Calculated properties

1. PdZr<sub>6</sub>Sb<sub>2</sub> (space group P-62m): r2SCAN N_4d(E<sub>F</sub>) of Zr in states/(eV·Zr atom) 0.86, N_4d(E<sub>F</sub>) of Pd in states/(eV·Pd atom) 0.16, N_5s(E<sub>F</sub>) of Sb in states/(eV·Sb atom) 0.007, N_5p(E<sub>F</sub>) of Sb in states/(eV·Sb atom) 0.066
2. Pt<sub>3</sub>Mg<sub>3</sub>Y<sub>2</sub>La (space group Amm2): r2SCAN shortest Mg–Pt bond length 2.68 Å, shortest Y–Pt bond length 3.01 Å, shortest La–Pt bond length 3.05 Å
3. ScP<sub>5</sub> (space group P2<sub>1</sub>/m): r2SCAN band gap pressure coefficient -14.3 meV/GPa, calculated band-gap deformation potential dE_g/d ln V 1.02 eV, calculated dE_g^dir/d ln V 0.31 eV, bulk modulus of elasticity 71.6 GPa
4. C5H11O6P (space group P-1): r²SCAN+rVV10 energy offset between the first and second valence bands 0.08 eV
5. C<sub>17</sub>H<sub>10</sub>ClN<sub>3</sub>O<sub>2</sub> (space group P-1): r²SCAN+rVV10 shifted to the HSE06 gap lowest photon energy with direct absorption coefficient α<sub>dir</sub> ≥ 1 μm⁻¹ 3.06 eV, calculated onset energy in excess of the band gap E<sub>g</sub> 0.06 eV, lowest photon energy with direct absorption coefficient α<sub>dir</sub> ≥ 10 μm⁻¹ 3.09 eV, linear absorption coefficient (direct transitions, 589 nm) 0.00 per μm, ideal solar cell efficiency for a 0.5 μm thick absorber with direct absorption only 3.7 %
6. TiNbMoCo (space group F-43m): r2SCAN volume 15.0 A^3/atom
7. Ce<sub>3</sub>KBr<sub>8</sub> (space group C2/m): r²SCAN+U E<sub>hull</sub> 51 meV atom⁻¹, mass per unit volume 3.69 g/cm3
8. Ni<sub>2</sub>Mn<sub>3</sub>VP<sub>6</sub>O<sub>24</sub> (space group P1): r²SCAN+U single-crystal elastic constant C11 234 GPa, single-crystal elastic constant C12 106 GPa, single-crystal elastic constant C13 107 GPa, single-crystal elastic constant C22 216 GPa, single-crystal elastic constant C23 107 GPa, single-crystal elastic constant C33 233 GPa
9. FeP2O6 (space group C2/c): r²SCAN+U average Bader charge of Fe 1.59 e, average Bader charge of P 3.89 e, average Bader charge of O -1.56 e
10. ThB12 (space group Fm-3m): r2SCAN electric field gradient V<sub>zz</sub> at Th 0.00 ×10²¹ V/m², electric field gradient V<sub>zz</sub> at B 0.76 ×10²¹ V/m², quadrupole asymmetry parameter for boron 1, absolute value of eQV_zz/h at the boron nucleus 0.744 MHz, position of the highest-frequency peak in the boron NQR spectrum 0.429 MHz
11. TlV<sub>3</sub>O<sub>12</sub>Se<sub>2</sub> (space group P6<sub>3</sub>): r²SCAN+rVV10 valence-band hole effective mass within the ab plane 2.6 mₑ
12. Gd2MgTiO6 (space group P21/c): r2SCAN mean Bader atomic volume of gadolinium 14.0 Å^3, mean Bader atomic volume of magnesium 4.4 Å^3, mean Bader atomic volume of titanium 6.7 Å^3, mean Bader atomic volume of oxygen 12.7 Å^3
13. CaLiP<sub>3</sub>O<sub>9</sub> (space group P-1): r²SCAN shifted to the HSE06 gap n (λ = 589 nm, E at 28° to a) 1.59, refractive index at 589 nm at 40° to the c axis 1.61, refractive index for 589 nm light polarised at an angle of 42° to the b-axis 1.62
14. Ga<sub>4</sub>K<sub>2</sub>O<sub>7</sub> (space group P-31m): r²SCAN + spin-orbit coupling SOC-induced valence-band spin splitting 0.00 meV, spin-splitting coefficient α<sub>VB</sub> 0.00 eV Å, spin-splitting energy ΔE (CB) 0.00 meV, spin-splitting coefficient α for conduction electrons 0.00 eV Å
15. GaIr<sub>2</sub>BaP (space group I4mm): r2SCAN imaginary part of the interband dielectric function at 3 eV 12, imaginary part of the interband dielectric function at 5 eV 7.4
16. OsPm<sub>2</sub>LiO<sub>6</sub> (space group P2<sub>1</sub>/c): r2SCAN separation of the two highest valence bands in the VBM spin channel 0.11 eV
17. PuLiRb<sub>2</sub>Br<sub>6</sub> (space group P2<sub>1</sub>/c): r²SCAN+U formation enthalpy -1.97 eV atom⁻¹
18. Ga<sub>3</sub>AuSc<sub>6</sub> (space group P2<sub>1</sub>/m): r2SCAN electronic density of states at the Fermi level N(E<sub>F</sub>) 0.60 per eV per atom
19. NaLaZr2O6 (space group Imm2): r2SCAN electron effective mass along a 0.64 mₑ, m<sub>e</sub>* along c 0.84 mₑ, m<sub>e</sub>*[010] 10 mₑ
20. Mn<sub>2</sub>Ba<sub>2</sub>S<sub>5</sub> (space group P4/mmm): r2SCAN average Bader charge of Ba 1.52 e, average Bader charge of Mn 1.28 e, average Bader charge of S -1.12 e
21. Rh<sub>2</sub>Sc<sub>3</sub>Si<sub>2</sub> (space group Pbcm): r2SCAN mean Bader atomic volume of scandium 11.6 Å^3, mean Bader atomic volume of rhodium 23.6 Å^3, mean Bader atomic volume of silicon 20.6 Å^3
22. RhSeBr (space group P2<sub>1</sub>/m): r²SCAN+rVV10 formation enthalpy -0.56 eV atom⁻¹
23. Pt<sub>6</sub>RhCo (space group P4/mmm): r2SCAN electronic density of states at the Fermi level N(E<sub>F</sub>) 1.02 per eV per atom
24. NpMg<sub>2</sub>Rb<sub>3</sub>Se<sub>6</sub> (space group C2/m): r²SCAN+rVV10 magnetic moment per atom 0.00 μB/atom
25. AuBaO<sub>2</sub> (space group P6<sub>3</sub>/mmc): HSE06 calculated min. direct gap 0.58 eV
26. potarite (HgPd): r2SCAN electric field gradient V<sub>zz</sub> at Pd 3.05 ×10²¹ V/m², quadrupole asymmetry parameter for palladium 0.00, absolute value of eQV_zz/h at the palladium nucleus 48.7 MHz, position of the highest-frequency peak in the palladium NQR spectrum 14.6 MHz
27. La2Mg3Ni2Ga (space group Cm): r2SCAN imaginary part of the interband dielectric function at 3 eV 12, imaginary part of the interband dielectric function at 5 eV 5.0
28. NpPd<sub>2</sub>K<sub>2</sub>S<sub>4</sub> (space group C2/m): r2SCAN mean Bader atomic volume of potassium 21.3 Å^3, mean Bader atomic volume of palladium 18.4 Å^3, mean Bader atomic volume of neptunium 19.0 Å^3, mean Bader atomic volume of sulfur 28.2 Å^3
29. Ru<sub>3</sub>Nb<sub>2</sub>Y (space group P4/mmm): r2SCAN calculated band-gap energy 0.00 eV
30. Bi<sub>2</sub>SnLa<sub>4</sub>Se (space group P2/m): r²SCAN+rVV10 N_5d(E<sub>F</sub>) of La in states/(eV·La atom) 0.12, N_4f(E<sub>F</sub>) of La in states/(eV·La atom) 0.026, N_5s(E<sub>F</sub>) of Sn in states/(eV·Sn atom) 0.001, N_5p(E<sub>F</sub>) of Sn in states/(eV·Sn atom) 0.21, N_6s(E<sub>F</sub>) of Bi in states/(eV·Bi atom) 0.00, N_6p(E<sub>F</sub>) of Bi in states/(eV·Bi atom) 0.075
31. CuPt<sub>6</sub>Pd (space group P4/mmm): r2SCAN electronic density of states at the Fermi level N(E<sub>F</sub>) 1.02 per eV per atom
32. GaIn<sub>2</sub>Mg<sub>8</sub> (space group C2/m): r2SCAN mean Bader atomic volume of magnesium 12.0 Å^3, mean Bader atomic volume of indium 46.5 Å^3, mean Bader atomic volume of gallium 50.6 Å^3